{"formula": "AlMo5Nb6", "sg": "#71", "case": "(001) facet, 13.6 Å thick film", "xc": "DFT-PBEsol", "specific surface energy [J/m²]": 2.91}
{"formula": "Cu3Ni2Pt", "sg": "#156", "case": "(11-20) facet, 3.9 Å thick film", "xc": "DFT-r2SCAN", "remark": "doubtful", "specific surface energy [J/m²]": 2.00}
{"formula": "LaZrTe3", "sg": "C2/m", "case": "(100) surface, 12.6 Å film", "xc": "r²SCAN+SOC", "remark": "doubtful: it includes the strain energy of another functional's geometry", "specific surface energy [J/m²]": 0.30}
{"formula": "NaGaO2", "sg": "I-42d", "case": "(110) surface, 5.5 Å film", "xc": "DFT-r2SCAN", "specific surface energy [J/m²]": 1.25}
{"formula": "ordered Ba0.5Ca0.5O", "sg": "#62", "case": "(010) facet, 5.5 Å thick film", "xc": "r²SCAN+rVV10", "specific surface energy [J/m²]": 1.12}
{"formula": "Pd4MoNb", "sg": "#47", "case": "(110) facet, 9.0 Å thick film", "xc": "DFT-r2SCAN", "specific surface energy [J/m²]": 1.91}
{"formula": "Zr6C2O", "sg": "Pnnm", "case": "(010) surface, 11.3 Å film", "xc": "DFT-PBEsol", "specific surface energy [J/m²]": 2.35}
{"formula": "Al3Co", "sg": "#164", "case": "(11-20) facet, 8.4 Å thick film", "xc": "DFT-HSE06", "remark": "doubtful: it includes the strain energy of another functional's geometry", "specific surface energy [J/m²]": 1.32}
{"formula": "Cu2GeS2Se", "sg": "Imm2", "case": "(010) surface, 11.2 Å film", "xc": "DFT (LDA)", "remark": "doubtful: it includes the strain energy of another functional's geometry", "specific surface energy [J/m²]": 0.64}
{"formula": "Pd5Pt2Fe2", "sg": "#12", "case": "(010) facet, 3.8 Å thick film", "xc": "EAM (force field)", "specific surface energy [J/m²]": 2.03}
{"formula": "AlCoIrMn", "sg": "#216", "case": "(110) facet, 6.2 Å thick film", "xc": "DFT-PBEsol", "specific surface energy [J/m²]": 2.52}
{"formula": "AlCuNi", "sg": "#107", "case": "(110) facet, 6.2 Å thick film", "xc": "DFT-r2SCAN", "specific surface energy [J/m²]": 1.61}